formula, symmetry, system, theory, result
Ti8C4N, R-3m, -, DFT-PBEsol, unit cell dimension a 6.057 Å; c 14.58 Å
Ag2In, -, "(101) film, about 8 Å thick ({610} on the underlying cubic axes)", DFT-PBEsol, unit cell dimension a 4.165 Å; lattice parameter b 25.64 Å; nearest-neighbor distance averaged over all atoms 2.871 Å; out-of-plane distance between the outermost atoms 7.438 Å